| Crystal | Symmetry | Method | Result | experiment |
|---|---|---|---|---|
| strontium lanthanum uranium arsenide (Sr3La2UAs6) | C2/m | r2SCAN+rVV10 | calculated smallest direct band-gap energy Eg,dir 0.64 eV; calculated E_gap with SO coupling 0.52 eV | - |
| barium strontium calcium chloride (BaSr2CaCl8) | Pmmm | hybrid DFT (HSE06) | calculated smallest direct band-gap energy Eg,dir 6.59 eV; calculated E_gap with SO coupling 6.59 eV | - |
| RbH2AsO3Se | Cm | hybrid DFT (HSE06) | calculated smallest direct band-gap energy Eg,dir 4.17 eV; calculated E_gap with SO coupling 4.03 eV; calculated direct gap Eg,dir with spin-orbit coupling included 4.06 eV | - |
| SrSn(PO4)2 | C2/c | hybrid DFT (HSE06) | calculated smallest direct band-gap energy Eg,dir 6.04 eV; calculated E_gap with SO coupling 5.83 eV; calculated direct gap Eg,dir with spin-orbit coupling included 6.04 eV | SrSn(PO4)2 (phase not stated): optical gap 3.76 eV (UV absorption edge, UV-Vis absorption) |
| Tl2Zn3Cl8 | C2/m | r2SCAN+rVV10 | calculated smallest direct band-gap energy Eg,dir 4.36 eV; calculated E_gap with SO coupling 4.05 eV | - |
| CaSiO3 | Imma | hybrid DFT (HSE06) | calculated smallest direct band-gap energy Eg,dir 5.99 eV; calculated E_gap with SO coupling 5.99 eV | - |
| thallium yttrium iron chloride (TlYFeCl6) | C2 | hybrid DFT (HSE06) | calculated smallest direct band-gap energy Eg,dir 3.81 eV; calculated E_gap with SO coupling 3.72 eV | - |
| sodium thallium calcium chloride (NaTl2CaCl5) | Cmc21 | r2SCAN+rVV10 | calculated smallest direct band-gap energy Eg,dir 3.86 eV; calculated E_gap with SO coupling 3.30 eV | - |